## AgPbSeF (space group P4/nmm)
vdW-DF3-opt1 results
computed bandgap energy: 1.20 eV

## Ta3Cr7FeAl (space group P3m1)
SevenNet-0 (machine-learned potential) results
arithmetic mean of the Voigt and Reuss shear moduli: 30.66 GPa
Young's modulus (Voigt–Reuss–Hill average): 88.05 GPa
stiffness matrix element C11: 270.7 GPa
stiffness matrix element C12: 213.2 GPa
stiffness matrix element C13: 201.8 GPa
stiffness matrix element C33: 278.5 GPa

## NbFe2Ni5 (space group I4/mmm), on the lattice of CrFe2Ni5
r2SCAN results
remark: doubtful: it relaxed to a cell whose proportions differ from the given one's by over 8%
net magnetic moment μ: 0.82 μB/atom

## PbSnS₂ (space group No. 38)
TPSS results
remark: doubtful: it includes the strain energy of another functional's geometry
formation energy: -0.52 eV atom⁻¹